DFT results

formula; symmetry; system; theory; remark; cleaving energy [J/m^2]
graphite (C); P63/mmc; sheet, 2 layers; DFT-LDA; -; 0.2
trigonal HfTe2; P-3m1; two-dimensional crystal, 4-layer; PBE+D3(BJ); -; 0.6
monoclinic TaZrS2Se2; Pm; two-dimensional crystal, 1 layer thick; r2SCAN+D3(BJ); -; 0.4
rhombohedral Ga2TeSe; R3m; two-dimensional crystal, 3-layer; DFT-LDA; -; 0.2
monoclinic NbTaS2Se2; C2/m; two-dimensional crystal, 1 layer thick; PBE+D3(BJ); -; 0.5
2H-WSSe; -; two-dimensional crystal, 1 layer thick; DFT-LDA; -; 0.2
monoclinic FePTe3; C2/m; two-dimensional crystal, 2-layer; rVV10; doubtful; 0.5
trigonal SiTe2; P-3m1; two-dimensional crystal, 5-layer; DFT-LDA; -; 0.2
orthorhombic Sn2S3Se; Pmc21; two-dimensional crystal, 1 layer thick; PBE+D3(BJ); -; 0.3
orthorhombic BN; Fmm2; two-dimensional crystal, 3-layer; rev-vdW-DF2; -; 0.4
Hf3S4Se2; C2/m; sheet, 2 layers; PBE+D3(BJ); -; 0.4
TiSnS3Se; Pm; sheet, 2 layers; PBE+D3(BJ); -; 0.4
NaTiWO4; P3m1; sheet, 2 layers; r2SCAN+D3(BJ); -; 0.7
2H-GaS; -; two-dimensional crystal, 1 layer thick; PET-MAD-S 1.6+D3(BJ) (machine-learned potential); -; 0.3
Sb4SSe2Te3; Cm; sheet, 1 layer; PET-MAD-S 1.6+D3(BJ) (machine-learned potential); -; 0.3
WMoS4; C2/m; sheet, 1 layer; SevenNet-l3i5+D3(BJ) (machine-learned potential); -; 0.5
Janus SnSSe; P3m1; two-dimensional crystal, 4-layer; MACE-MPA-0+D3(BJ) (machine-learned potential); -; 0.4
monoclinic HfS3; P21/m; two-dimensional crystal, 2-layer; PBE+D3(BJ); -; 0.4
P2S3; P-1; sheet, 2 layers; PET-MAD-S 1.6+D3(BJ) (machine-learned potential); -; 0.3
1T-TiSe2; P-3m1; sheet, 3 layers; PBE+D3(BJ); -; 0.6
monoclinic Ni2Cl3Br; C2/m; two-dimensional crystal, 1 layer thick; DFT-LDA; -; 0.2
CdTeMoO6; P-421m; sheet, 2 layers; PET-MAD-S 1.6+D3(BJ) (machine-learned potential); -; 0.6
monoclinic ZnMgCl4; P2/m; two-dimensional crystal, 1 layer thick; PBE+D3(BJ); -; 0.2
hexagonal Al2SeS; P63mc; two-dimensional crystal, 1 layer thick; MACE-MPA-0+D3(BJ) (machine-learned potential); -; 0.2